Calculated properties

## AuBi3Pt (space group P2_1/m)
DFT-r2SCAN results
E_form: -0.11 eV per atom

## PtSSe (space group P-3m1)
RPA@r2SCAN results
E_form: -0.42 eV per atom

## SiTiV (space group P4/nmm)
AM05 results
E_form: -0.74 eV per atom

## MgHgS2 (space group I-42d)
MACE-MPA-0 (machine-learned potential) results
E_form: -0.77 eV per atom

## Hf4S5Se3 (space group Pm)
r2SCAN+rVV10 results
E_form: -1.75 eV per atom

## CuInTi2 (space group P4/mmm)
PET-OMat-S (machine-learned potential) results
E_form: -0.10 eV per atom

## Hg4SeTe5Zn2 (space group Cm)
DFT-r2SCAN results
E_form: -0.31 eV per atom

## F6InZn (space group R-3)
PET-MAD-S 1.6 (machine-learned potential) results
E_form: -2.32 eV per atom

## Ta5VC3 (space group P3m1)
r2SCAN-L results
remark: doubtful: it includes the strain energy of another functional's geometry
E_form: -0.63 eV per atom

## Al2Sn2Se3S (space group Fmm2)
DFT-r2SCAN results
E_form: -0.71 eV per atom

## Ge3SiW2 (space group C2)
SCAN results
remark: doubtful: it includes the strain energy of another functional's geometry
E_form: 0.16 eV per atom

## AsCs2H4P (space group Imm2)
DFT (LDA) results
remark: doubtful: it includes the strain energy of another functional's geometry
E_form: -0.34 eV per atom

## ScInGa2N4 (space group Cm)
DFT-HSE06 results
E_form: -0.43 eV per atom

## TaCu5 (space group P4/mmm)
DFT-PBEsol results
E_form: 0.06 eV per atom

## K6PbGeSe6 (space group Cm)
DFT-PBEsol results
E_form: -0.92 eV per atom

## AsAuO4Pb (space group P-1)
DFT-PBEsol results
E_form: -1.03 eV per atom

## B3N2P (space group I-4m2)
DFT-PBEsol results
E_form: -0.62 eV per atom

## AlGaS4Tl2 (space group I-42m)
vdW-DF results
E_form: -0.90 eV per atom

## Hf2MnRh (space group P4/mmm)
r2SCAN-L results
E_form: -0.60 eV per atom

## Ga2Na2SSe3 (space group C2)
SevenNet-0 (machine-learned potential) results
E_form: -0.88 eV per atom

## Ti3ZnCu2Ga6 (space group C2/m)
PET-OMat-S (machine-learned potential) results
E_form: -0.38 eV per atom

## Pb2Se3Sn4Te3 (space group C2/m)
PET-OMAD-S (machine-learned potential) results
E_form: -0.38 eV per atom

## Ge2TiF8 (space group C2/m)
r2SCAN+rVV10 results
E_form: -2.85 eV per atom

## F6SnZn (space group P312)
PBEsol+D3(BJ) results
E_form: -2.42 eV per atom

## BeZnI3Br (space group P1)
HSE06+D3(BJ) results
E_form: -1.00 eV per atom

## Al3GeMn4 (space group P4/mmm)
DFT-PBEsol results
E_form: -0.17 eV per atom

## Ge4Ti4V3Zr (space group I-42m)
DFT-PBEsol results
E_form: -0.57 eV per atom

## Cd3MgO4 (space group P-4m2)
DFT-PBEsol results
E_form: -1.42 eV per atom

## Ag3BaPb (space group I4mm)
DFT-HSE06 results
E_form: -0.22 eV per atom

## AlCr6Ge (space group Pm-3)
r2SCAN+rVV10 results
remark: doubtful: the reference from which the result counts may be unsound
E_form: 0.07 eV per atom

## RbAlBr6 (space group P1)
r2SCAN+D3(BJ)-ATM results
remark: doubtful: it includes the strain energy of another functional's geometry
E_form: -1.38 eV per atom

## CaMgN2Rh2 (space group Fmmm)
DFT (LDA) results
remark: doubtful: it includes the strain energy of another functional's geometry
E_form: -0.62 eV per atom